Calculated properties

formula	system	theory	result
monoclinic hafnium oxide	Li-Ti pair (Li_i–Ti_Hf), charge -1, spin 1, about C1 symmetry, nucleus: O with 3 Hf at 2.09 to 2.18 Å and 1 Ti at 2.19 Å, 2.19 Å from the atom with the most spin	DFT-HSE06	isotropic ¹⁷O hyperfine coupling a 2.40 MHz; axial ¹⁷O hyperfine coupling b (A∥ = a + 2b) 0.76 MHz; net spin on the atom (in its Voronoi cell) 0.036 electrons; net s spin on the atom (in its PAW sphere) -0.001 electrons; net p spin on the atom (in its PAW sphere) 0.001 electrons
sapphire (alumina)	O-La pair (O_i–La_Al), charge +2, spin 1, about C1 symmetry, nucleus: O with 1 O at 1.32 Å, 1 Al at 1.79 Å and 1 La at 2.52 Å, part of the defect, 3.96 Å from the atom with the most spin	PBEsol on HSE06 geometries	isotropic ¹⁷O hyperfine coupling a -10.6 MHz; axial ¹⁷O hyperfine coupling b (A∥ = a + 2b) -36.7 MHz; quadrupole coupling eQVzz/h of ¹⁷O 12.8 MHz; net spin on the atom (in its Voronoi cell) 0.414 electrons